First-principles data

formula, system, method, remark, net p spin on the atom (in its PAW sphere) [electrons]
monoclinic ZrO₂, "pair made of an Y substitutional on Zr and a Cl substitutional on O, charge +1, spin 1/2, on the O site with 3 Zr at a mean 2.09 Å, about C1 symmetry, nucleus: O with 3 Zr at 2.04 to 2.18 Å, 2.65 Å from the atom with the most spin", hybrid DFT (HSE06), this charge is never the stable one, 0.042